## NaGaP in C2/m
the study of doping limits (r²SCAN, against HSE06's band edges) results
n-type doping limit (E_CBM − EF): -0.11 eV
EF − EV at the p-type doping limit: -0.39 eV
min(n-type doping limit below CBM, p-type doping limit above VBM): -0.39 eV